Calculated properties

Within HSE06 on r2SCAN geometries, an O atom (bonded to 1 In, 1 Ga and 1 Zn; 3.27 Å from the defect) (the higher in coupling of 2 such) at an O vacancy (charge 0; the missing O was bonded to 1 In, 1 Ga and 2 Zn; nearest metals Zn at 1.4 Å, Zn at 1.7 Å, In at 2.3 Å, Ga at 2.7 Å and Ga at 3.1 Å) in a-InGaZnO₄ model prepared by cooling at 3 K/ps (remark: such values missed their lab check; a learned potential made the glass; includes a lasting rearrangement of the glass) is found to have a NQCC C_Q for ¹⁷O of 4.15 MHz.
An O atom (bonded to 1 In and 2 Ga; 2.57 Å from the defect) at an O vacancy (charge +2; the missing O was bonded to 1 In and 2 Ga; nearest metals In at 2.1 Å, Ga at 2.3 Å, Ga at 2.5 Å, Ga at 2.6 Å and Ga at 3.5 Å) in amorphous In-Ga-Zn oxide (In:Ga:Zn = 2:3:1) was studied in LAK on r2SCAN geometries (remark: such values missed their lab check; a learned potential made the glass), where its NQCC C_Q for ¹⁷O equals 3.98 MHz.